Computed values

## amorphous indium gallium oxide with an atomic In:Ga ratio of 1:1, O atom (bonded to 3 Ga at 1.86 to 1.96 Å), pristine, quenched model 6
HSE06 on r2SCAN geometries results
remark: such values missed their lab check; a learned potential made the glass
¹⁷O quadrupole coupling C_Q (eQV_zz/h): 4.07 MHz

## amorphous indium gallium zinc oxide with an atomic ratio of In:Ga:Zn = 4:1:1, O atom (neighbours Zn at 2.05 Å (which has 4 O), In at 2.15 Å (5 O), In at 2.16 Å (6 O), In at 2.41 Å (6 O); 2.56 Å from the defect) at an O vacancy (charge +2; the missing O was bonded to 3 In and 2 Zn; nearest metals In at 2.3 Å, Zn at 2.5 Å, In at 2.5 Å, Zn at 2.5 Å and In at 2.6 Å)
HSE06 on r2SCAN geometries results
remark: such values missed their lab check; a learned potential made the glass; includes a lasting rearrangement of the glass; the sign means little, as η is near 1
¹⁷O quadrupole coupling C_Q (eQV_zz/h): 2.28 MHz
asymmetry parameter η of the electric field gradient tensor: 0.90

## amorphous In-Zn oxide (In:Zn = 2:1), O atom (bonded to 3 In and 1 Zn at 1.95 to 2.26 Å), defect-free, quenched sample 5
HSE06 on r2SCAN geometries results
remark: such values missed their lab check; a learned potential made the glass
¹⁷O quadrupole coupling C_Q (eQV_zz/h): -2.30 MHz

## amorphous In-Ga-Zn oxide (In:Ga:Zn = 1:2:1), O atom (of a hydroxyl; neighbours In at 2.17 Å (which has 6 O), In at 2.21 Å (6 O), In at 2.63 Å (5 O); H at 0.972 Å; 0.97 Å from the defect) at an O vacancy with two H 2.2 and 4.7 Å away (charge +2; as one H on metal and a hydroxyl; the missing O was bonded to 2 In, 1 Ga and 1 Zn; the metals nearest to the vacant site are Zn at 2.0 Å, Ga at 2.1 Å, In at 2.5 Å, In at 2.9 Å and Ga at 3.2 Å)
r2SCAN meta-GGA results
remark: such values missed their lab check; a learned potential made the glass
¹⁷O quadrupole coupling C_Q (eQV_zz/h): -6.18 MHz
asymmetry parameter η of the electric field gradient tensor: 0.22

## amorphous gallium zinc oxide with an atomic Ga:Zn ratio of 1:5, O atom (bonded to 1 Ga and 3 Zn at 1.94 to 2.05 Å), pristine, quenched model 3
HSE06 on r2SCAN geometries results
remark: such values missed their lab check; a learned potential made the glass
¹⁷O quadrupole coupling C_Q (eQV_zz/h): -2.63 MHz

## a-InGaZnO4 (low density, 4.75 g/cc), O atom (bonded to 2 In and 2 Ga; 3.13 Å from the defect) at an O vacancy holding one H (charge -1; as H on metal; the missing O was bonded to 3 In; nearest metals In at 1.7 Å, In at 1.7 Å, In at 2.2 Å, Zn at 3.1 Å and Zn at 3.3 Å)
r2SCAN meta-GGA results
remark: such values missed their lab check; a learned potential made the glass; it may ionize in a larger cell; metals trap two of the electrons, and in HSE06 such forms are almost never as stable as charge +1
¹⁷O quadrupole coupling C_Q (eQV_zz/h): 2.04 MHz
asymmetry parameter η of the electric field gradient tensor: 0.69

## amorphous gallium zinc oxide with an atomic Ga:Zn ratio of 2:1, O atom (bonded to 2 Ga and 1 Zn at 1.86 to 2.12 Å), pristine, quenched model 7
r2SCAN meta-GGA results
remark: such values missed their lab check; a learned potential made the glass
¹⁷O quadrupole coupling C_Q (eQV_zz/h): 4.35 MHz
asymmetry parameter η of the electric field gradient tensor: 0.69

## amorphous indium gallium zinc oxide with an atomic ratio of In:Ga:Zn = 10:1:1, O atom (bonded to 4 In at 2.11 to 2.42 Å), pristine, quenched model 6
HSE06 on r2SCAN geometries results
remark: such values missed their lab check; a learned potential made the glass
¹⁷O quadrupole coupling C_Q (eQV_zz/h): -2.49 MHz

## amorphous In-Ga-Zn oxide (In:Ga:Zn = 2:3:1), O atom (bonded to 1 In, 1 Ga and 1 Zn; 3.05 Å from the defect) at interstitial H (charge -1; as a hydroxyl; nearest metals Ga at 2.6 Å, Ga at 2.6 Å, Ga at 2.8 Å, Ga at 3.4 Å and Zn at 3.4 Å)
LAK on r2SCAN geometries results
remark: such values missed their lab check; a learned potential made the glass; it may ionize in a larger cell; metals trap two of the electrons, and in HSE06 such forms are almost never as stable as charge +1
¹⁷O quadrupole coupling C_Q (eQV_zz/h): 4.53 MHz

## In2O3 in the amorphous state, O atom (bonded to 4 In; 3.84 Å from the defect) at an O vacancy (charge +2; the missing O was bonded to 4 In; nearest metals In at 2.3 Å, In at 2.5 Å, In at 2.5 Å, In at 2.7 Å and In at 3.7 Å)
r2SCAN meta-GGA results
remark: such values missed their lab check; a learned potential made the glass
¹⁷O quadrupole coupling C_Q (eQV_zz/h): 2.98 MHz
asymmetry parameter η of the electric field gradient tensor: 0.66

## amorphous In-Ga-Zn oxide (In:Ga:Zn = 3:1:1), O atom (bonded to 2 In, 1 Ga and 1 Zn; 2.84 Å from the defect) at interstitial H (charge -1; as H on metal; nearest metals Zn at 1.6 Å, In at 2.0 Å, In at 2.7 Å, Ga at 3.1 Å and In at 3.4 Å)
LAK on r2SCAN geometries results
remark: such values missed their lab check; a learned potential made the glass; usually not the lowest form at this charge
¹⁷O quadrupole coupling C_Q (eQV_zz/h): -3.32 MHz

## amorphous indium gallium oxide with an atomic In:Ga ratio of 3:1, O atom (bonded to 3 In; 2.61 Å from the defect) at an O vacancy holding one H (charge -1; as H on metal; the missing O was bonded to 2 In and 2 Ga; nearest metals Ga at 1.8 Å, In at 2.3 Å, In at 2.6 Å, Ga at 3.4 Å and Ga at 3.5 Å)
LAK on r2SCAN geometries results
remark: such values missed their lab check; a learned potential made the glass; the structure isn't a minimum in HSE06; it may ionize in a larger cell; metals trap two of the electrons, and in HSE06 such forms are almost never as stable as charge +1; includes a lasting rearrangement of the glass
¹⁷O quadrupole coupling C_Q (eQV_zz/h): 4.32 MHz

## amorphous indium zinc oxide with an atomic In:Zn ratio of 1:2, O atom (bonded to 1 In and 3 Zn; 3.52 Å from the defect) at an O vacancy holding one H (charge -1; as H on metal; the missing O was bonded to 2 In and 2 Zn; nearest metals Zn at 1.9 Å, In at 2.1 Å, Zn at 2.4 Å, In at 2.5 Å and Zn at 2.9 Å)
HSE06 on r2SCAN geometries results
remark: such values missed their lab check; a learned potential made the glass; it may ionize in a larger cell; metals trap two of the electrons, and in HSE06 such forms are almost never as stable as charge +1; includes a lasting rearrangement of the glass
¹⁷O quadrupole coupling C_Q (eQV_zz/h): -1.80 MHz

## amorphous indium gallium zinc oxide with an atomic ratio of In:Ga:Zn = 1:1:2, O atom (bonded to 2 In and 1 Ga; 3.68 Å from the defect) at interstitial H (charge +1; as a hydroxyl; nearest metals In at 2.7 Å, In at 2.8 Å, Zn at 2.9 Å, Zn at 2.9 Å and Ga at 3.1 Å)
HSE06 on r2SCAN geometries results
remark: such values missed their lab check; a learned potential made the glass
¹⁷O quadrupole coupling C_Q (eQV_zz/h): 5.44 MHz

## amorphous indium gallium oxide with an atomic In:Ga ratio of 1:5, O atom (bonded to 1 In and 2 Ga; 3.87 Å from the defect) at an O vacancy with two H 4.0 and 5.8 Å away (charge +2; as one H on metal and a hydroxyl; the missing O was bonded to 3 Ga; the metals nearest to the vacant site are Ga at 2.1 Å, Ga at 2.2 Å, Ga at 2.6 Å, Ga at 2.8 Å and Ga at 3.0 Å)
LAK on r2SCAN geometries results
remark: such values missed their lab check; a learned potential made the glass; includes a lasting rearrangement of the glass
¹⁷O quadrupole coupling C_Q (eQV_zz/h): 5.43 MHz

## amorphous gallium zinc oxide with an atomic Ga:Zn ratio of 1:1, O atom (bonded to 2 Ga and 1 Zn; 2.87 Å from the defect) at interstitial H (charge -1; as H on metal; nearest metals Zn at 1.6 Å, Zn at 1.7 Å, Ga at 3.2 Å, Ga at 3.2 Å and Ga at 3.5 Å)
r2SCAN meta-GGA results
remark: such values missed their lab check; a learned potential made the glass; usually not the lowest form at this charge; includes a lasting rearrangement of the glass
¹⁷O quadrupole coupling C_Q (eQV_zz/h): 5.07 MHz
asymmetry parameter η of the electric field gradient tensor: 0.89

## amorphous gallium zinc oxide with an atomic Ga:Zn ratio of 5:1, O atom (bonded to 2 Ga and 1 Zn; 3.83 Å from the defect) at interstitial H (charge +1; as a hydroxyl; nearest metals Ga at 2.4 Å, Ga at 2.4 Å, Ga at 2.8 Å, Ga at 3.0 Å and Ga at 3.1 Å)
LAK on r2SCAN geometries results
remark: such values missed their lab check; a learned potential made the glass
¹⁷O quadrupole coupling C_Q (eQV_zz/h): 4.90 MHz

## amorphous In-Zn oxide (In:Zn = 5:1), O atom (bonded to 2 In and 1 Zn at 1.92 to 2.07 Å), defect-free, quenched sample 4
r2SCAN meta-GGA results
remark: such values missed their lab check; a learned potential made the glass
¹⁷O quadrupole coupling C_Q (eQV_zz/h): 4.91 MHz
asymmetry parameter η of the electric field gradient tensor: 0.58

## Ga2O3 in the amorphous state, O atom (bonded to 3 Ga; 2.90 Å from the defect) at an O vacancy (charge 0; the missing O was bonded to 3 Ga; nearest metals Ga at 1.4 Å, Ga at 1.7 Å, Ga at 2.5 Å, Ga at 3.3 Å and Ga at 3.4 Å)
HSE06 on r2SCAN geometries results
remark: such values missed their lab check; a learned potential made the glass
¹⁷O quadrupole coupling C_Q (eQV_zz/h): 5.69 MHz

## amorphous indium gallium zinc oxide with an atomic ratio of In:Ga:Zn = 1:3:6, O atom (bonded to 4 Zn; 3.05 Å from the defect) at interstitial H (charge -1; as a hydroxyl; nearest metals Ga at 2.3 Å, Zn at 2.3 Å, Zn at 2.6 Å, Zn at 2.7 Å and Zn at 2.8 Å)
LAK on r2SCAN geometries results
remark: such values missed their lab check; a learned potential made the glass; metals trap two of the electrons, and in HSE06 such forms are almost never as stable as charge +1
¹⁷O quadrupole coupling C_Q (eQV_zz/h): -2.10 MHz

## amorphous In-Ga-Zn oxide (In:Ga:Zn = 1:4:1), O atom (bonded to 1 In and 2 Ga; 3.14 Å from the defect) at an O vacancy (charge 0; the missing O was bonded to 2 Ga and 1 Zn; nearest metals Zn at 1.3 Å, Ga at 1.5 Å, Ga at 2.9 Å, Ga at 3.2 Å and Ga at 3.3 Å)
HSE06 on r2SCAN geometries results
remark: such values missed their lab check; a learned potential made the glass; the sign means little, as η is near 1
¹⁷O quadrupole coupling C_Q (eQV_zz/h): 3.86 MHz

## amorphous In-Ga oxide (In:Ga = 2:1), O atom (bonded to 1 In and 2 Ga at 1.87 to 2.17 Å), defect-free, quenched sample 4
HSE06 on r2SCAN geometries results
remark: such values missed their lab check; a learned potential made the glass
¹⁷O quadrupole coupling C_Q (eQV_zz/h): 5.25 MHz

## amorphous indium gallium zinc oxide with an atomic ratio of In:Ga:Zn = 2:1:3, O atom (neighbours Zn at 1.98 Å (which has 4 O), In at 2.08 Å (5 O), Zn at 2.28 Å (5 O), In at 2.30 Å (5 O); 2.66 Å from the defect) at interstitial H (charge -1; as H on metal; nearest metals Zn at 1.6 Å, In at 1.9 Å, In at 3.1 Å, In at 3.3 Å and Zn at 3.5 Å)
LAK on r2SCAN geometries results
remark: such values missed their lab check; a learned potential made the glass; usually not the lowest form at this charge
¹⁷O quadrupole coupling C_Q (eQV_zz/h): 3.92 MHz
asymmetry parameter η of the electric field gradient tensor: 0.12

## amorphous indium gallium zinc oxide with an atomic ratio of In:Ga:Zn = 5:1:6, O atom (bonded to 2 In and 2 Zn; 2.97 Å from the defect) at interstitial H (charge -1; as H on metal; nearest metals Zn at 1.6 Å, Zn at 1.9 Å, In at 2.0 Å, Zn at 2.2 Å and In at 3.4 Å)
r2SCAN meta-GGA results
remark: such values missed their lab check; a learned potential made the glass; usually not the lowest form at this charge
¹⁷O quadrupole coupling C_Q (eQV_zz/h): 4.35 MHz
asymmetry parameter η of the electric field gradient tensor: 0.23